{"compound": "polar orthorhombic ZrO2 (space group 29) with a cation-site Ti fraction of 6.25%", "system": "biaxially strained (+2%) (111) film, single Zr30Ti2O64 SQS, coherent polarization reversal by exchange of the polar and nonpolar spacer layers", "method": "DFT (LDA)", "remark": "not checked against measurements", "energy barrier for polarization reversal [meV per formula unit]": 22.2, "energy of the switched state relative to the initial state, with the dopant sites unchanged [meV per formula unit]": 0.0, "½ΔP on switching, c-axis component [μC/cm²]": 48.5}